Simulation summary

abstraction Al(C₂H₅)₃(g) + Cl(g) → Al(CH₃CH)(C₂H₅)₂(g) + HCl(g) by ωB97X-D3(BJ) -> Hirshfeld stockholder charge on the first product's aluminum atom 0.53 e, newly formed Cl–H bond distance in product 2 1.28 Å, Cl-H Mayer BO (bond formed, product 2) 0.99, Cl Hirshfeld charge (product 2) -0.13 e